Computed values

HISS predicts that Ga on Al's site near the interface of amorphous Al2O3 on amorphous In3GaZn2O8 (1.2 Å into the amorphous Al2O3 from interface 2, at a site bonded to 4 O) (remark: one site in one model; shallow levels aren't counted) has a stable charge across the gap of amorphous In3GaZn2O8 of 0.00 e.